CuGa3P2Se2 (space group P-4m2)
functional: the RPA on a reaction (on r2SCAN's orbitals)
ΔE (RPA) for Se(s) loss: 1.06 eV per Se atom